{"compound": "Li3SbO6H6Cl2", "space_group": "P321", "method": "r2SCAN+rVV10", "calculated density [g/cm3]": 2.61, "energy relative to competing phases [meV per atom]": 46, "cohesive energy (E_coh) [eV atom⁻¹]": 3.81}
{"compound": "IrS2 (iridium disulfide)", "space_group": "Pnma", "system": "(001) surface", "method": "r2SCAN+rVV10", "surface energy σ [J/m²]": 0.25}
{"compound": "Ti11Hf9Si12", "space_group": "P-62m", "method": "r2SCAN", "formation enthalpy [eV atom⁻¹]": -0.84}
{"compound": "HfScN2(01-13)", "space_group": "P-3m1", "method": "r2SCAN", "surface energy σ [J/m²]": 1.86}